Silicon substituting for phosphorus in HgSbP (space group P3m1, No. 156) (1 in 24) was studied in r²SCAN, where its substitutional energy equals 0.25 eV.